At the transition-state theory on rev-vdW-DF2//r2SCAN+rVV10 level, the reaction [C7H8N]* + HfCl4 → Cl* + [C7H8N]HfCl3 at a full inhibitor layer of p-toluidine (bound by toluidine + OH* → C7H8N* + H2O; 4.2 per nm²) on a-HfO2 with a surface OH coverage of 6.7 per nm² (A = 1.19 nm², P = 10 Pa) (remark: not checked against measurements; an unconfirmed saddle; one patch of a glass that a learned potential made; with estimated vibrations) shows a log10 of the net rate per site in s⁻¹, ignoring competing reactions (150 °C) of -13.8, a log10 of the net rate per site in s⁻¹, ignoring competing reactions (250 °C) of -11.5 and a log10 of the net rate per site in s⁻¹, ignoring competing reactions (350 °C) of -9.9.